Task: estimate the HSE06 result for SrCaNiZn(112̄0) surface (No. 160) (thickness t = 8.3 Å).
Answer: work function 2.88 eV

Q: What does r²SCAN+SOC give for Ta₅Au(100) surface (No. 65) (thickness t = 5.1 Å)?
A: The work function is 4.01 eV.